Calculated properties

| crystal | symmetry | system | functional | remark | result |
|---|---|---|---|---|---|
| amorphous In-Ga-Zn oxide (In:Ga:Zn = 1:3:2) | - | O atom (bonded to 1 In, 1 Ga and 1 Zn; to 1 In, 2 Ga and 1 Zn without the defect; 3.87 Å from the defect) at an O vacancy (charge +2; the missing O was bonded to 1 In, 1 Ga and 1 Zn; nearest metals In at 2.2 Å, Ga at 2.5 Å, Zn at 2.7 Å, Zn at 3.0 Å and Ga at 3.8 Å) | DFT-r2SCAN | such values missed their lab check; a learned potential made the glass; includes a lasting rearrangement of the glass | ¹⁷O NMR quadrupolar coupling parameter C_Q 2.83 MHz; quadrupolar asymmetry 0.72 |
| amorphous In-Ga-Zn oxide (In:Ga:Zn = 5:1:6) | - | O atom (neighbours Zn at 2.12 Å (which has 5 O), In at 2.13 Å (4 O), In at 2.15 Å (4 O); 2.11 Å from the defect) at an O vacancy (charge +1; the missing O was bonded to 2 In and 2 Zn; nearest metals Zn at 2.0 Å, In at 2.0 Å, In at 2.1 Å, Zn at 2.2 Å and Zn at 3.1 Å) | HSE06 on r2SCAN geometries | a learned potential made the glass; it may ionize in a larger cell; this form is never the stable one in HSE06 | l = 0 component of the spin population in the atom's PAW augmentation sphere 0.007 electrons; p-projected spin density integrated over the atomic PAW sphere 0.071 electrons |
| amorphous In-Zn mixed oxide with a molar In-to-Zn ratio of 1:5 | - | O atom (bonded to 1 In and 3 Zn; 2.71 Å from the defect) at interstitial H (charge -1; as H on metal; nearest metals Zn at 1.7 Å, Zn at 1.9 Å, In at 2.5 Å, Zn at 2.6 Å and Zn at 2.7 Å) | HSE06 on r2SCAN geometries | such values missed their lab check; a learned potential made the glass; usually not the lowest form at this charge | ¹⁷O NMR quadrupolar coupling parameter C_Q -2.37 MHz |
| F-doped silicon oxide (SiOF) with 7 at.% F (amorphous Si36F8O68 model) | - | reaction Si-F + HBr → Si-Br + HF of one molecule with one Si-F bond, at one 1.58 Å bond picked as typical, with the attacked Si bonded to F at 1.58, O at 1.60, O at 1.60 and O at 1.63 Å, and the leaving F to 1 Si | PBE0-D3(BJ) on r2SCAN+rVV10 geometries | the glass is a bond-switching model | computed supercell bandgap at the Γ point prior to insertion of the molecule 8.45 eV; computed cell bandgap at the Γ point with the molecule adjacent, prior to reaction 7.08 eV; computed supercell bandgap at the Γ point in the transition state 7.17 eV; computed product-state energy gap of the cell at the Gamma point 7.49 eV |
| AuAl2 (gold dialuminide) | Fm-3m | F interstitial, another low site, F next to 2 Al, 1.50 Å from the nearest ideal Al site | DFT-r2SCAN | - | F vibrational energy ħω (lowest of three modes, frozen host lattice) 8 meV; second-lowest of the three local vibrational mode energies of F (host atoms fixed) 33 meV; ħω_max of the three F modes (fixed host) 66 meV |
| electron-attachment-induced fragmentation of vapor-phase WH2F2 into WHF2⁻ and neutral H | - | - | CCSD(T)//ωB97X-D3(BJ) | not checked against measurements; a ground state's spin is unsure | E_th (thermochemical, 0 K) 1.71 eV |
| surface-fluorinated monoclinic HfO2(-111) (F areal density 18.3 nm⁻²) | - | one impact of a neutral 15 eV Ar atom, incident along the normal, aimed at a point 0.1 Å from the highest Hf atom, on a line that passes 0.54 Å from F 1.8 Å above the top and 0.10 Å from Hf at the top, slab at 0 K, depths below the host's highest atom, negative above it | r2SCAN molecular dynamics | the total energy wasn't well conserved; one trajectory, not a mean | PE gain (t = 245.9 fs) 6.26 eV; PE gain (t = 287.9 fs) 5.21 eV |
| H-covered Si(001)-2×1 | - | reaction GeH4(g) + H* → GeH3* + H2(g) (exchange with a surface group; the molecule's Ge atom gives one of its own H atoms to the leaving group, and takes the surface's) at a surface Ge atom next to Ge, 2.36 nm² cell | transition-state theory on RPBE//r2SCAN+rVV10 | not checked against measurements; a lower path may exist | log10(rate/s⁻¹) per free site from the gas at 1 Torr, 400 °C -11.4; log10(rate/s⁻¹) per free site from the gas at 1 Torr, 600 °C -7.5; log10(rate/s⁻¹) per free site from the gas at 1 Torr, 800 °C -5.1; log10(rate/s⁻¹) per free site from the gas at 1 Torr, 1000 °C -3.3 |
| SiMe3Cl adsorbed on Si(100)-(2×1), with one H on each dimer atom | - | coverage 0.85 per nm², intact | r2SCAN+rVV10 | - | shortest nonbonded H···H distance between adsorbate and surface 2.35 Å |
| bare (100) face of TiN | - | tetrakis(dimethylamido)hafnium adsorbed on a full inhibitor layer of acetic acid (bound by AcOH → C2H3O2* + ½ H2; 5.6 per nm²), less one molecule per cell,, 1.78 nm² cell, gas at 10 Pa | transition-state theory on rev-vdW-DF2//r2SCAN+rVV10 | not checked against measurements; its electronic state is in doubt; with estimated vibrations | log10 of the equilibrium fractional coverage by the intact molecule at 250 °C, ignoring reactions -6.8 |
| Al(CH3)2Cl* on γ-TiAl(110) with Al termination | - | - | rev-vdW-DF2 | this method missed its lab check on binding energies | adsorption free energy in the harmonic approximation at 200 °C and 10 Pa 0.08 eV; adsorption free energy in the harmonic approximation at 300 °C and 10 Pa 0.35 eV; adsorption free energy in the harmonic approximation at 400 °C and 10 Pa 0.63 eV |
| gaseous InMe(NH3) | - | name: ammine(methyl)indium | r2SCAN-D4//ωB97X-D3(BJ) | not checked against measurements | vertical ionization potential 6.68 eV; AIE 6.42 eV |
| the Σ17 (334)[1-10] symmetric tilt grain boundary in bcc W | - | - | RPBE | not checked against measurements | work of separation 4.46 J/m² |
| Mg-doped tetragonal (P42/nmc) Hf0.5Zr0.5O2 with Mg on 3.12% of cation sites and compensating vacancies on 1.56% of O sites | - | clamped to the polar phase's (111) plane at 0% biaxial strain, in its own lowest orientation, one quasi-random Zr16Hf15MgO63 cell | HSE06 on r2SCAN+rVV10 geometries | not checked against measurements | computed energy band gap (counting any defect levels) 5.8 eV |
| perovskite compound LaLuO3 | - | (001) film at +3% biaxial strain, space group P21/m, pseudocubic axes a ≤ b | DFT (LDA) | not checked against measurements | a 4.228 Å; lattice constant b 4.228 Å; lattice constant c 4.016 Å; volume per formula unit 71.73 Å^3; ⟨B–X–B⟩ angle (B = octahedral cation, X = bridging anion) 142.2 °; max(abs(α − 90°), abs(β − 90°), abs(γ − 90°)) 1.9 ° |
| substitutional Nb on one Si site 4.6 Å below the Si-terminated NiSi2(111) surface | - | - | BEEF-vdW on rescaled rev-vdW-DF2 geometries | the same calculation in rev-vdW-DF2 missed its lab check on pure metals | substitution energy of Nb for Si relative to bulk Nb and bulk Si 0.65 eV |
| substrate-free GeO2 film (tetragonal rutile, P42/mnm) with (101) orientation and 7 layers of cations | - | bare | r2SCAN+rVV10 | not checked against measurements | tensile (+) or compressive (−) surface stress along the cell's 4.40 Å axis 0.29 N/m; surface stress component perpendicular to the 4.40 Å axis (positive in tension) 1.29 N/m; absolute in-plane shear surface stress parallel to the 4.40 Å cell edge 0.00 N/m |
| adsorbed C2H5 on the Al/Sc-terminated (111) surface of Al3Sc | - | 1.16 nm² cell | rev-vdW-DF2 | - | work function for an areal density of 5.2 adsorbates per nm² 3.27 eV; layer-averaged Bader charge of the adsorbates at a surface density of 5.2 nm⁻² -0.75 e; work function for an areal density of 6.0 adsorbates per nm² 3.36 eV; layer-averaged Bader charge of the adsorbates at a surface density of 6.0 nm⁻² -0.74 e; work function for an areal density of 6.9 adsorbates per nm² 3.41 eV; layer-averaged Bader charge of the adsorbates at a surface density of 6.9 nm⁻² -0.74 e |
| 4H-SiC(0001), with one H on each top Si atom, after replacing 6.1 H per nm² by F | - | 0.98 nm² cell | HSE06//r2SCAN+rVV10 | on the hexagonally stacked one of this polytype's two terraces; r2SCAN+rVV10 missed its lab check on level shifts | valence band maximum of the slab's upper half relative to vacuum -7.98 eV; lowest empty level of the top half of the slab, measured from vacuum -4.36 eV |
| amorphous SiO2 surface bearing 4.1 OH groups per nm² | - | reaction O-[C5H13O2Si]* + Hf(OtBu)4 → O-Hf(OtBu)3* + [C5H13O2Si]OtBu (Hf(OtBu)4 = tetrakis(tert-butoxo)hafnium) at a full inhibitor layer of trimethoxy(propyl)silane (bound by Si(nPr)(OMe)3 + H* → SiC5H13O2* + CH4O; 2.8 per nm²), less one molecule per cell,, 1.45 nm² cell | rev-vdW-DF2//r2SCAN+rVV10 | not checked against measurements; an unconfirmed saddle; one patch of a glass that a learned potential made; the slab has a lower form | TS energy relative to separated reactants 1.71 eV |
| an O vacancy near the interface of Hf0.5Zr0.5O2/SiO2 on Si(001) | - | 0.9 Å into the amorphous SiO2 from interface 2, the first interface of SiO2 with Hf0.5Zr0.5O2, total charge +1, reaction: H in the O vacancy → the vacancy + H on a nearby anion | HSE06 + transition-state theory with a kT/h prefactor | one path at one site in one model; not checked against measurements | log10(k_f/s⁻¹) with zero-point energy correction at 125 °C -24.1; log10(k_f/s⁻¹) with zero-point energy correction at 400 °C -8.7; decadic logarithm of the ZPVE-corrected rate constant of the reverse reaction in s⁻¹ at 125 °C 3.9; decadic logarithm of the ZPVE-corrected rate constant of the reverse reaction in s⁻¹ at 400 °C 7.8 |
| β-Si3N4(0001) covered with NH2 (6.0 nm⁻²) and NH (6.0 nm⁻²) | - | band of the N-H stretch of hydrogen-bonded NH2 bonded to two Si (the lower in wavenumber of 2 such; one mode per cell) at the reacting site after the step N-H* + MoF6 → N-MoF5* + HF, 1.5 nm² cell | r2SCAN+rVV10 | not checked against measurements; the product may have lower forms | surface-normal component of the infrared intensity per cell 6.3 km/mol |
| CH3C(CH3)N on Si-terminated hexagonal MoSi2(10-11) | - | - | rev-vdW-DF2 | - | Bader charge on the adsorbate (net) -0.75 e; ΔΦ upon adsorption (1 adsorbate per 1.07 nm²) -0.96 eV; maximum harmonic vibrational wavenumber of the adsorbate 3028 1/cm |
| BN (boron nitride) | F-43m | B-site Na, charge +1, 3 unpaired electrons, no free-carrier scattering | HSE06 (partly with r2SCAN force constants) + T-matrix and Boltzmann transport | the same calculation in r2SCAN missed its lab check on dopants that give free carriers; the defect's scattering is probably a little low; leaves out scattering by the defect's spin or reorientation; from a small supercell, whose images affect the defect strongly | defect concentration giving Δκ_L/κ_L,0 = −10% at 300 K 3.2e+18 cm⁻³; defect concentration giving Δκ_L/κ_L,0 = −50% at 300 K 5.7e+19 cm⁻³ |